Computed values

AM05 gives SrMn2Ge2 (Fmmm, No. 69) (remark: doubtful: it relaxed to a cell whose proportions differ from the given one's by over 8%) an average volume per atom of 18.1 Å³/atom.